Simulation summary

Task: estimate the transition-state theory on r2SCAN+rVV10 result for the etch step (*Si)2(*SiF)SiF + HF(g) → (*Si)2SiF2 + *SiHF (HF breaking the Si-Si dimer bond) on Si(100)-(2×1), with one F on each dimer atom (1.18 nm² cell) (remark: this method missed its lab check on barriers).
Answer: log10 of the rate constant (s⁻¹) from the adsorbed state at 25 °C -12.5, log10 of the rate constant (s⁻¹) from the adsorbed state at 250 °C -1.8 and log10 of the rate constant (s⁻¹) from the adsorbed state at 600 °C 3.9

Q: What does transition-state theory on HSE06-D3(BJ)//r2SCAN+rVV10 with a ωB97M-V cluster correction give for the etch step (*N)3SiF + HF(g) + NH3(g) → (*N)2SiF2 + *NH + NH3(g) (HF breaking the Si-N back bond, with NH3 as the proton's relay) on β-Si3N4(10-10) with 4.5 × 10¹⁴ NH2/cm² and 4.5 × 10¹⁴ NH/cm² (cell area 1.32 nm²) (remark: r2SCAN+rVV10 missed its lab check on barriers)?
A: The log10 of the rate constant in s⁻¹ for reaction from the adsorbed state at 25 °C is -9.7, the log10 of the rate constant in s⁻¹ for reaction from the adsorbed state at 250 °C is -0.4 and the log10 of the rate constant in s⁻¹ for reaction from the adsorbed state at 600 °C is 4.5.

Q: What does transition-state theory on ωB97M-V//r2SCAN+rVV10 give for the reaction GaCl3(g) → GaCl2* + Cl* (dissociative adsorption; GaCl2 goes to the As atom and Cl to the Ga atom) at two bonded surface atoms (bare Ga and bare As) on bare GaAs(111)A(2×2) slab (1.66 nm² supercell) (remark: r2SCAN+rVV10 missed its lab check on barriers)?
A: The log10 of the rate constant in s⁻¹ from the adsorbed state at 400 °C is 11.2, the log10 of the rate constant in s⁻¹ from the adsorbed state at 550 °C is 11.4 and the log10 of the rate constant in s⁻¹ from the adsorbed state at 700 °C is 11.6.

Q: What does transition-state theory on RPBE//r2SCAN+rVV10 give for the reaction O-AlMeCl* + H2O2 → O-AlCl(OOH)* + CH4 (co-reactant's ligand exchange; following O-H* + AlMe2Cl → O-AlMeCl* + CH4; the grafted Al is bonded to one O and one OH of the surface) on SiO2(101) (α-cristobalite, 4.9 single silanols/nm²) (cell area 1.63 nm²) (remark: r2SCAN+rVV10 missed its lab check on barriers)?
A: The log10 of the rate constant (s⁻¹) for reaction from the adsorbed state at 300 °C is 4.7 and the log10 of the rate constant (s⁻¹) for reaction from the adsorbed state at 400 °C is 5.8.